Computed values

compound & space group & method & remark & E_form [eV atom⁻¹] \\
\hline
CdPbS2 & P3m1 & MACE-MPA-0 (machine-learned potential) & - & -0.49 \\
Cd4Mg2S3Se3 & P3m1 & revTPSS & doubtful: it includes the strain energy of another functional's geometry & -0.83 \\
AlAsPSb & R3m & PBE & - & -0.09 \\
Al2InN4Sc & P2/m & LAK & doubtful: it includes the strain energy of another functional's geometry & -1.06 \\
ordered CdSe0.8Te0.2 & I-4m2 & PBEsol & - & -0.52 \\
Hf2Rh3Zn3 & P4mm & PBE & - & -0.54 \\
Zr2S2SeTe & Pm & vdW-DF & doubtful: it includes the strain energy of another functional's geometry & -1.34 \\
HfS8Ti2V & P2 & AM05 & doubtful: it includes the strain energy of another functional's geometry & -1.01 \\